Computed values

## Y2AgHg (Fm-3m)
r2SCAN results
states at the Fermi level per eV per atom of its element (Y 4d): 1.00
states at the Fermi level per eV per atom of its element (Ag 4d): 0.080
states at the Fermi level per eV per atom of its element (Hg 5d): 0.026

## YCoAl3 (Pnma)
r2SCAN results
states at the Fermi level per eV per atom of its element (Y 4d): 0.58
states at the Fermi level per eV per atom of its element (Co 3d): 0.75
states at the Fermi level per eV per atom of its element (Al 3p): 0.25

## Lu3Ni7B2 (P63/mmc)
r2SCAN results
states at the Fermi level per eV per atom of its element (Lu 5d): 0.39
states at the Fermi level per eV per atom of its element (Lu 4f): 0.003
states at the Fermi level per eV per atom of its element (Ni 3d): 0.40
states at the Fermi level per eV per atom of its element (B 2p): 0.29

## Y3InN (Pm-3m)
r2SCAN results
states at the Fermi level per eV per atom of its element (Y 4d): 0.62
states at the Fermi level per eV per atom of its element (In 5s): 0.00
states at the Fermi level per eV per atom of its element (In 5p): 0.010
states at the Fermi level per eV per atom of its element (N 2p): 0.030

## ordered Sr0.5Ca0.5Cu (R3m)
r2SCAN+rVV10 results
states at the Fermi level per eV per atom of its element (Sr 4d): 0.60
states at the Fermi level per eV per atom of its element (Ca 3d): 0.42
states at the Fermi level per eV per atom of its element (Cu 3d): 0.059

## LaVFe11 (Imm2)
r2SCAN results
states at the Fermi level per eV per atom of its element (La 5d): 0.37
states at the Fermi level per eV per atom of its element (La 4f): 0.051
states at the Fermi level per eV per atom of its element (V 3d): 0.38
states at the Fermi level per eV per atom of its element (Fe 3d): 0.40

## CuMg14MnO16 (Pmmm)
r2SCAN+U results
states at the Fermi level per eV per atom of its element (Cu 3d): 1.10
states at the Fermi level per eV per atom of its element (Mn 3d): 0.35
states at the Fermi level per eV per atom of its element (O 2p): 0.050

## BaIr3Ga2 (P6/mmm)
r2SCAN results
states at the Fermi level per eV per atom of its element (Ba 5d): 0.22
states at the Fermi level per eV per atom of its element (Ir 5d): 0.65
states at the Fermi level per eV per atom of its element (Ga 4s): 0.049
states at the Fermi level per eV per atom of its element (Ga 4p): 0.26

## CaAu5Zn2 (Immm)
r2SCAN results
states at the Fermi level per eV per atom of its element (Ca 3d): 0.37
states at the Fermi level per eV per atom of its element (Au 5d): 0.078
states at the Fermi level per eV per atom of its element (Zn 3d): 0.006

## Sr3PtZn (P21/m)
r2SCAN results
states at the Fermi level per eV per atom of its element (Sr 4d): 0.86
states at the Fermi level per eV per atom of its element (Pt 5d): 0.14
states at the Fermi level per eV per atom of its element (Zn 3d): 0.007

## Y2Mg3Ga2 (C2/m)
r2SCAN results
states at the Fermi level per eV per atom of its element (Y 4d): 1.26
states at the Fermi level per eV per atom of its element (Ga 4s): 0.028
states at the Fermi level per eV per atom of its element (Ga 4p): 0.48

## Ti2Pd3Cu (P4mm)
r2SCAN results
states at the Fermi level per eV per atom of its element (Ti 3d): 0.58
states at the Fermi level per eV per atom of its element (Pd 4d): 0.10
states at the Fermi level per eV per atom of its element (Cu 3d): 0.035

## Ca3Pt8As (R3m)
r2SCAN results
states at the Fermi level per eV per atom of its element (Ca 3d): 0.12
states at the Fermi level per eV per atom of its element (Pt 5d): 0.41
states at the Fermi level per eV per atom of its element (As 4s): 0.007
states at the Fermi level per eV per atom of its element (As 4p): 0.66

## Y2AuSn3 (Fmmm)
r2SCAN results
states at the Fermi level per eV per atom of its element (Y 4d): 0.65
states at the Fermi level per eV per atom of its element (Au 5d): 0.069
states at the Fermi level per eV per atom of its element (Sn 5s): 0.069
states at the Fermi level per eV per atom of its element (Sn 5p): 0.23

## Ba2Sn2S5 (C2/m)
r2SCAN+rVV10 results
states at the Fermi level per eV per atom of its element (Ba 5d): 0.014
states at the Fermi level per eV per atom of its element (Sn 5s): 0.065
states at the Fermi level per eV per atom of its element (Sn 5p): 0.023
states at the Fermi level per eV per atom of its element (S 3p): 0.036

## ordered Mg0.5Zn0.5Ga7 (Cmmm)
r2SCAN results
states at the Fermi level per eV per atom of its element (Zn 3d): 0.011
states at the Fermi level per eV per atom of its element (Ga 4s): 0.12
states at the Fermi level per eV per atom of its element (Ga 4p): 0.26